Computed values

Compound, Symmetry, Functional, Calculated band gap Eg [eV]
triclinic C24H22Cl2CoN6O2, "P-1, #2", DFT-HSE06, 3.8